DFT results

| Formula | Symmetry | System | Functional | Result |
|---|---|---|---|---|
| Cd$_2$LaPt | #63 | compare: mixture | RPBE | GGA-RPBE atomic volume 24.66 Å³/atom; RPBE formation energy -0.680 eV/atom |
| C$_3$H$_6$PN | #1 | - | r2SCAN+D4 | average volume per atom 11.2 Å³/atom |